formula; space group; theory; electron band mass [m_0]
ScGeTaO6; P42nm, tetragonal; DFT-r2SCAN; 1.20
TlPuGeO5; P-1, triclinic; DFT-r2SCAN; 20.00
Li2UPuN4; I-4m2, tetragonal; DFT-r2SCAN; 8.30
NaGaF4; Pbcn, orthorhombic; DFT-r2SCAN; 0.59
RbK2BN2; I4/mmm, tetragonal; DFT-r2SCAN; 0.43
Cs2Au2Se3; C2/c; r2SCAN+rVV10; 0.97
CrNbO4; P2/c; r2SCAN+U; 1.70
Cu6NbVSe8; P-42m, tetragonal; DFT-r2SCAN; 2.40
V2MoSe4S2; P3m1, trigonal; r2SCAN+rVV10; 0.99
YCl4; C2/m, monoclinic; r2SCAN+rVV10; 2.90
Pb2ZrTiO6; Pm; DFT-r2SCAN; 1.10
RbTl2TiCl6; P-1; r2SCAN+U+rVV10; 5.30